First-principles data

RbLiCdSeS (C222_1, no. 20) | r2SCAN | density: 4.062 g/cm³ | mean distance to the nearest neighbour: 2.774 Å | lattice constant a: 6.046 Å | lattice constant b: 14.14 Å | lattice constant c: 6.040 Å | mean distance from S to its 4 nearest neighbours: 2.541 Å
BaSiN2 (I-42d) | SOGGA11 | lowest optical phonon at the zone centre (negative if imaginary): 86.98 cm⁻¹ | mean electronic relative permittivity: 5.955 | long-wavelength refractive index (mean over directions): 2.440 | birefringence (extraordinary less ordinary index): -0.102
Cs2GeP2 (Ibam, no. 72), under biaxial strain of -1.2% in the (100) plane | PET-MAD-S 1.6 (machine-learned potential) (remark: without LO-TO splitting) | highest zone-center phonon: 359 cm⁻¹
ZnAsS3 (C2/m) | r²SCAN+D3(BJ) | density: 3.801 g/cm³ | mean distance to the nearest neighbour: 2.236 Å | lattice constant a: 6.065 Å | lattice constant b: 10.52 Å | lattice constant c: 6.793 Å | β of the conventional cell: 107.5 °
GeHfN2O (Cm, no. 8) | DD-r²SCANH | calculated band gap: 4.6 eV
CdZn3Se4 (P-4m2), +1.5% biaxial strain in the (110) plane | HSE06 | lattice constant a: 4.089 Å | lattice constant c: 11.87 Å | density: 5.227 g/cm³ | mean distance to the nearest neighbour: 2.507 Å | shortest distance from Se to its first shell of neighbours: 2.485 Å | longest distance from Se to its first shell of neighbours: 2.646 Å
Pb2O3 (P2_1/c, no. 14), 12 GPa | r2SCAN | longest distance from Pb to its first shell of neighbours: 2.803 Å | change in volume: -10.07 %
CdI2-type SnSe2 | GAM | calculated band gap: 0.8 eV; vs lab value: band gap = 1.0 eV
Zn3InO4 (I-42m) | SevenNet-0 (machine-learned potential) | formation energy: -1.3 eV per atom
Zr3Ti3Ge2As (P-62m, no. 189), under biaxial strain of +2% in the (0001) plane | PET-MAD-S 1.6 (machine-learned potential) | lowest optical phonon at the zone centre (negative if imaginary): 113.1 cm⁻¹
La2RuPtSi6 (Amm2) | HSE06 | volume: 18 Å³ per atom
ZnAlBO4 (I-4, no. 82), under biaxial strain of +0.8% in the (001) plane | PBEsol | static dielectric constant: 7
NbMo2 (P4/mmm) | PET-OMat-S (machine-learned potential) | elastic constant C44: 63.08 GPa | Poisson's ratio (Hill average): 0.339 | longitudinal speed of sound in a polycrystal: 5.909 km/s | transverse speed of sound in a polycrystal: 2.913 km/s | elastic Debye temperature: 382.2 K
Y2Cu2Sn (P2/m, no. 10) | SevenNet-0 (machine-learned potential) | volume: 21 Å³ per atom
Na2ZnGeSeS3 (Cm, no. 8) | HSE06 | calculated smallest direct gap: 2.397 eV
fluorite-type AuIn2, uniaxial [111] strain of -0.8% | PBEsol+SOC (remark: without LO-TO splitting) | highest zone-center phonon: 125 cm⁻¹